DFT results

Sc₃Ir₄Zn (P4/mmm); r²SCAN; elastic shear modulus: 90 GPa; Young's modulus: 234 GPa
MnFe₆Ge₆ (P6/mmm); r²SCAN; elastic shear modulus: 73 GPa; Young's modulus: 182 GPa
Lu₂V₂O₇ (P1̄); r2SCAN+U; elastic shear modulus: 44 GPa; Young's modulus: 118 GPa
orthorhombic perovskite TbRhO₃; r2SCAN+U; elastic shear modulus: 78 GPa; Young's modulus: 208 GPa
MgSb₂Te₄ (R3̄m); r2SCAN+rVV10; elastic shear modulus: 20 GPa; Young's modulus: 49 GPa
TaFeSi (Pnma); r²SCAN; elastic shear modulus: 114 GPa; Young's modulus: 286 GPa
Hf2MoIr (Fm-3m); r²SCAN; elastic shear modulus: 88 GPa; Young's modulus: 230 GPa
CoNb₃S₆ (P6₃22); r²SCAN; elastic shear modulus: 62 GPa; Young's modulus: 151 GPa
Zr3HgO (Cmcm); r²SCAN; elastic shear modulus: 69 GPa; Young's modulus: 178 GPa
Rb₂Al₂O(OH)₆ (Aea2); r²SCAN; elastic shear modulus: 16 GPa; Young's modulus: 42 GPa
TiNiB₃ (Cmcm); r²SCAN; elastic shear modulus: 185 GPa; Young's modulus: 449 GPa
Cu₂Ga₂Te₃Se (C2); r²SCAN; elastic shear modulus: 29 GPa; Young's modulus: 75 GPa
Zr₅As₂Te₄ (C2/m); r2SCAN+rVV10; elastic shear modulus: 42 GPa; Young's modulus: 107 GPa
Sr₄Nb₃O₁₀ (I4/mmm); r²SCAN; elastic shear modulus: 78 GPa; Young's modulus: 202 GPa
KLi₂(OH)₃ (P2₁/m); r2SCAN+rVV10; elastic shear modulus: 21 GPa; Young's modulus: 54 GPa
ZnSb2O5 (Pbca); r²SCAN; elastic shear modulus: 33 GPa; Young's modulus: 89 GPa
CoNb2(P2O7)3 (P21/c); r2SCAN+U; elastic shear modulus: 45 GPa; Young's modulus: 97 GPa
C5H11PN2F4 (P-1); r2SCAN+rVV10; elastic shear modulus: 7 GPa; Young's modulus: 19 GPa
Y3Fe4Al2 (P-1); r²SCAN; elastic shear modulus: 53.2 GPa; Young's modulus: 131 GPa
HfTa₂B₂ (P4/mbm); r²SCAN; elastic shear modulus: 164 GPa; Young's modulus: 397 GPa
ZrMn6GaGe5 (P-6m2); r²SCAN; elastic shear modulus: 104 GPa; Young's modulus: 251 GPa
Mn5Os3 (Cmmm); r²SCAN; elastic shear modulus: 108 GPa; Young's modulus: 271 GPa
Hf₆NiGa₂ (P6̄2m); r²SCAN; elastic shear modulus: 74 GPa; Young's modulus: 186 GPa
SrV₂O₅ (Pmmn); r²SCAN; elastic shear modulus: 46 GPa; Young's modulus: 113 GPa
Cd₂ZnSe₂S (Cmc2₁); r²SCAN; elastic shear modulus: 20 GPa; Young's modulus: 53 GPa
SrLaNiRuO₆ (Pc); r2SCAN+rVV10; elastic shear modulus: 72 GPa; Young's modulus: 189 GPa
Cs₄InI₅ (I4); r2SCAN+rVV10; elastic shear modulus: 4 GPa; Young's modulus: 11 GPa
Li2RuO3 (P21/m); r²SCAN; elastic shear modulus: 84 GPa; Young's modulus: 208 GPa
LiScSn (P4/nmm); r²SCAN; elastic shear modulus: 35 GPa; Young's modulus: 87 GPa
ScZrSb (I4/mmm), without spin polarization; r²SCAN; elastic shear modulus: 38.9 GPa; Young's modulus: 103 GPa
ZrVGe (I4/mmm); r²SCAN; elastic shear modulus: 85 GPa; Young's modulus: 210 GPa
Mn2GaC MAX phase (P63/mmc); r²SCAN; elastic shear modulus: 97 GPa; Young's modulus: 243 GPa